HSE06 on r2SCAN geometries gives a Ga atom (bonded to 5 O at 1.82 to 2.16 Å) in amorphous oxide of Ga and Zn in the atomic ratio 2:1 (non-defective cell, melt-quench realization 1) (remark: such values missed their lab check; a learned potential made the glass; the sign means little, as η is near 1) a ⁷¹Ga quadrupolar coupling constant C_Q of -22.1 MHz. HSE06-D3//r2SCAN+rVV10 gives Y(MeCp)3 adsorbed on hydroxylated α-Al2O3(0001), with 15.3 bridging OH per nm² (0.73 intact molecules per nm²) (remark: not checked against measurements) an E_ad (negative values indicate attraction to the surface) of -1.10 eV. r2SCAN+rVV10//rev-vdW-DF2 gives cyclo[C(CHCH2)CHCHCHCHCH](ads) + O(ads) → cyclo[C(CHCH)CHCHCHCHCH](ads) + OH(ads) on Ru(0001) (remark: the same calculation in rev-vdW-DF2 missed its lab check) a barrier height from the separately adsorbed reactants of 1.67 eV. r2SCAN+rVV10 gives a free-standing (111) film of 6 cation layers cut from polar orthorhombic (Pca21) HfO2 (polar axis c, 1×2 cell, with 2 × (OH⁻ added on the positive face and H⁺ added on the negative face) per 90 Å² cell) (remark: not checked against measurements) a relative change in interlayer spacing from the bulk value for cation layers 1 and 2 (layer 1 at the positive face of the polarisation) of -0.3 %, a relative change in interlayer spacing from the bulk value for cation layers 2 and 3 (layer 1 at the positive face of the polarisation) of -0.1 %, a relative change in interlayer spacing from the bulk value for cation layers 3 and 4 (layer 1 at the positive face of the polarisation) of -0.1 %, a relative change in interlayer spacing from the bulk value for cation layers 4 and 5 (layer 1 at the positive face of the polarisation) of 0.1 % and a relative change in interlayer spacing from the bulk value for cation layers 5 and 6 (layer 1 at the positive face of the polarisation) of -0.4 %. r2SCAN gives an O atom (neighbours Ga at 1.89 Å (which has 4 O), Ga at 2.02 Å (5 O), In at 2.14 Å (5 O), In at 2.57 Å (5 O), In at 2.60 Å (6 O); 2.68 Å from the defect) at an O vacancy holding one H (charge -1; as H on metal; the missing O was bonded to 4 In; nearest metals In at 2.0 Å, In at 2.1 Å, In at 2.2 Å, In at 2.8 Å and Ga at 3.3 Å) in amorphous In-Ga oxide (In:Ga = 1:2) (remark: such values missed their lab check; a learned potential made the glass; metals trap two of the electrons, and in HSE06 such forms are almost never as stable as charge +1) an oxygen-17 quadrupolar coupling C_Q of 2.73 MHz and a quadrupole asymmetry parameter η of 0.40. B2GP-PLYP-D3(BJ)//ωB97X-D3(BJ) predicts that the gas-phase dissociative electron attachment e⁻ + BCl2(OMe) → BCl2 + OCH3⁻ (remark: not checked against measurements) has a 0 K thermochemical limit for the reaction of 4.30 eV. r2SCAN gives an O atom (bonded to 2 Ga; to 1 In and 2 Ga without the defect; 3.54 Å from the defect) at an O vacancy (charge 0; the missing O was bonded to 2 In and 2 Zn; nearest metals Zn at 1.7 Å, In at 2.2 Å, In at 2.6 Å, Zn at 3.0 Å and Ga at 3.1 Å) in amorphous 1:1:2 indium-gallium-zinc oxide (remark: such values missed their lab check; a learned potential made the glass) an oxygen-17 quadrupolar coupling C_Q of -4.36 MHz and a quadrupole asymmetry parameter η of 0.63. RPBE//r2SCAN+rVV10 predicts that the etch step (*Si)SiF3 + HCl(g) → *SiH + SiClF3(g) (HCl breaking the last Si-Si back bond; once the site has reacted with 2 F2) on Si(111), with one F on each top Si atom (1.15 nm² cell) (remark: not checked against measurements; an adsorbed atom starts beneath the surface; may include the relief of strain in an etched pit; other bonds change too; the product probably lies well above its usual form) has a ΔE_rxn with reactants and products at infinite separation of -1.43 eV. LDA gives wurtzite GaN doped with Ge (12.5% of cation sites), charge-compensated by cation vacancies (4.17% of cation sites) (zero external stress, random alloy modelled by one Ga40Ge6N48 SQS, no domain walls) (remark: not checked against measurements) a C11 of 337 GPa, a C12 of 124 GPa, a C13 of 91 GPa, a C33 of 373 GPa and a C44 of 90 GPa. BEEF-vdW on rescaled rev-vdW-DF2 geometries gives Zn in place of one Al atom 2.1 Å below the Al/Co-terminated CoAl(110) surface (remark: the same calculation in rev-vdW-DF2 missed its lab check on pure metals; run without spin, though it may be magnetic) an E_f(Zn_Al) with respect to solid Zn and Al of 1.31 eV and a segregation energy relative to the equivalent site 4.1 Å below the surface (negative if this site is favored) of 0.07 eV. transition-state theory on rev-vdW-DF2//r2SCAN+rVV10 gives the reaction N-H* + SiH(NMe2)3 → N-SiH(NMe2)2* + HNMe2 (first ligand exchange) on β-Si3N4(0001) surface with 6.0 NH2/nm² and 6.0 NH/nm² (periodic surface cell, 1.50 nm²) (remark: r2SCAN+rVV10 missed its lab check on barriers) a log10 k_ads→TS (k in s⁻¹) at 100 °C of -5.9, a log10 k_ads→TS (k in s⁻¹) at 200 °C of -2.0, a log10 k_ads→TS (k in s⁻¹) at 300 °C of 0.5 and a log10 k_ads→TS (k in s⁻¹) at 400 °C of 2.3. ωB97M-V/SMD//B3LYP-D4 gives the Si-N bond-breaking reaction in wet etching of silicon nitride (modeled as a Si(OH)3-NH2 cluster) by aqueous HF2⁻ with NH4⁺ (3 extra explicit H2O, [preassociated etchant] = 1 M, associative mechanism) (remark: this method missed its lab check) a Gibbs free energy of association of the separated reactants into the reactant complex at 25 °C of 5.3 kJ mol⁻¹, a relative Gibbs energy of TS1 (Si-F formation, 25 °C, separated reactants taken as zero) of 20.4 kJ mol⁻¹, a free energy ΔG of the reaction intermediate referenced to infinitely separated reactants (adduct, 25 °C) of -33.9 kJ mol⁻¹, a ΔG(isolated reactants → transition state 2) for cleavage of the Si–N bond at 25 °C of -16.8 kJ mol⁻¹ and a G(product complex) − G(separated reactants) at 25 °C of -40.8 kJ mol⁻¹.